First-principles data

1. CaIn3 (Pm-3m), wavelength: 532, thickness: 10: r2SCAN, for the best-conducting or the mean polarisation ħω_p of the lowest plasmon (most conductive polarisation or polarisation average) 11.54 eV
2. Al₃GaPt₂ (P4̄m2): r2SCAN+rVV10, for the best-conducting or the mean polarisation (remark: above a zero of ε1 at 3.05 eV that is too damped to count) ħω_p of the lowest plasmon (most conductive polarisation or polarisation average) 17.23 eV
3. Al₄Pt₄Mg (R3̄m), wavelength: 633, thickness: 10: PBE, for the best-conducting or the mean polarisation ħω_p of the lowest plasmon (most conductive polarisation or polarisation average) 18.74 eV
4. CuMg₂ (Pnma), wavelength: 633, thickness: 10: r2SCAN, for the best-conducting or the mean polarisation ħω_p of the lowest plasmon (most conductive polarisation or polarisation average) 11.89 eV
5. SnCa (Cmmm), wavelength: 555, thickness: 10: PBEsol, for the best-conducting or the mean polarisation ħω_p of the lowest plasmon (most conductive polarisation or polarisation average) 12.05 eV
6. Al₈Cu₃Pt (Pm3̄m): r2SCAN, for the best-conducting or the mean polarisation ħω_p of the lowest plasmon (most conductive polarisation or polarisation average) 16.88 eV
7. Zr2NCl2 (P-3m1): r2SCAN, for the best-conducting or the mean polarisation ħω_p of the lowest plasmon (most conductive polarisation or polarisation average) 11.52 eV
8. TaHf₂N₄ (C2/m): r2SCAN, for the best-conducting or the mean polarisation ħω_p of the lowest plasmon (most conductive polarisation or polarisation average) 16.30 eV
9. W₂Sr₂O₃N₃ (R3̄m): r2SCAN, for the best-conducting or the mean polarisation ħω_p of the lowest plasmon (most conductive polarisation or polarisation average) 1.55 eV
10. MgTh₂Te (Fm3̄m), wavelength: 633, thickness: 10: PBEsol, for the best-conducting or the mean polarisation ħω_p of the lowest plasmon (most conductive polarisation or polarisation average) 13.85 eV
11. PdMoNb₆ (R3̄m): r2SCAN+rVV10, for the best-conducting or the mean polarisation ħω_p of the lowest plasmon (most conductive polarisation or polarisation average) 10.82 eV
12. Ti₂HgSi₂N₅ (R3̄m): r2SCAN+rVV10, for the best-conducting or the mean polarisation ħω_p of the lowest plasmon (most conductive polarisation or polarisation average) 14.67 eV
13. Ga₃ZnLi₂ (R3̄m): r2SCAN, for the best-conducting or the mean polarisation ħω_p of the lowest plasmon (most conductive polarisation or polarisation average) 13.09 eV
14. HgCaLi₂ (Fm3̄m): r2SCAN+rVV10, for the best-conducting or the mean polarisation (remark: above a zero of ε1 at 2.78 eV that is too damped to count) ħω_p of the lowest plasmon (most conductive polarisation or polarisation average) 7.04 eV
15. HgCa₂ (Pnma): r2SCAN, for the best-conducting or the mean polarisation (remark: above a zero of ε1 at 3.25 eV that is too damped to count) ħω_p of the lowest plasmon (most conductive polarisation or polarisation average) 7.53 eV
16. Cu₄BaAs₂ (Cmmm): r2SCAN+rVV10, for the best-conducting or the mean polarisation (remark: above a zero of ε1 at 1.58 eV that is too damped to count) ħω_p of the lowest plasmon (most conductive polarisation or polarisation average) 13.19 eV
17. Ga₇Pt₂Ca (I4/mmm): r2SCAN, for the best-conducting or the mean polarisation ħω_p of the lowest plasmon (most conductive polarisation or polarisation average) 14.55 eV
18. BiIn₅Pt₃ (P3m1): r2SCAN+rVV10, for the best-conducting or the mean polarisation ħω_p of the lowest plasmon (most conductive polarisation or polarisation average) 13.17 eV
19. CdMgLi (Cmcm): r2SCAN, for the best-conducting or the mean polarisation ħω_p of the lowest plasmon (most conductive polarisation or polarisation average) 9.87 eV
20. BaSrCd2 (Fm-3m), wavelength: 633, thickness: 10: PBE, for the best-conducting or the mean polarisation ħω_p of the lowest plasmon (most conductive polarisation or polarisation average) 7.68 eV
21. BiTe2 (P4/nmm): r2SCAN+rVV10, for the best-conducting or the mean polarisation ħω_p of the lowest plasmon (most conductive polarisation or polarisation average) 6.14 eV
22. BiHgLi₆ (R3̄m), wavelength: 555, thickness: 10: PBEsol, for the best-conducting or the mean polarisation (remark: above a zero of ε1 at 1.72 eV that is too damped to count) ħω_p of the lowest plasmon (most conductive polarisation or polarisation average) 10.23 eV
23. InCaTe₂ (I4₁/amd): r2SCAN+rVV10, for the best-conducting or the mean polarisation ħω_p of the lowest plasmon (most conductive polarisation or polarisation average) 1.33 eV
24. NaCl-type thorium monophosphide: r2SCAN, for the best-conducting or the mean polarisation (remark: above a zero of ε1 at 1.81 eV that is too damped to count) ħω_p of the lowest plasmon (most conductive polarisation or polarisation average) 5.68 eV
25. Tl3Te4Br (P4/mmm): r2SCAN+rVV10, for the best-conducting or the mean polarisation ħω_p of the lowest plasmon (most conductive polarisation or polarisation average) 2.73 eV
26. Ni2In-type dimagnesium germanide, wavelength: 633, thickness: 10: PBEsol, for the best-conducting or the mean polarisation ħω_p of the lowest plasmon (most conductive polarisation or polarisation average) 13.59 eV
27. Cu₂K₂PTe (Pmmn): r2SCAN+rVV10, for the best-conducting or the mean polarisation ħω_p of the lowest plasmon (most conductive polarisation or polarisation average) 1.82 eV
28. Sc₄CI₅ (C2/m): r2SCAN, for the best-conducting or the mean polarisation ħω_p of the lowest plasmon (most conductive polarisation or polarisation average) 0.61 eV
29. LuPt2Al2 (I4/mmm): r2SCAN, for the best-conducting or the mean polarisation ħω_p of the lowest plasmon (most conductive polarisation or polarisation average) 16.79 eV
30. BiCaI (P2₁/m), wavelength: 633, thickness: 10: r2SCAN, for the best-conducting or the mean polarisation (remark: above a zero of ε1 at 0.15 eV that is too damped to count) ħω_p of the lowest plasmon (most conductive polarisation or polarisation average) 15.06 eV
31. PtNaSb (F4̄3m), wavelength: 633, thickness: 10: PBEsol, for the best-conducting or the mean polarisation (remark: above a zero of ε1 at 2.60 eV that is too damped to count) ħω_p of the lowest plasmon (most conductive polarisation or polarisation average) 11.76 eV
32. CaGeN (P4/nmm): r2SCAN+rVV10, for the best-conducting or the mean polarisation ħω_p of the lowest plasmon (most conductive polarisation or polarisation average) 2.88 eV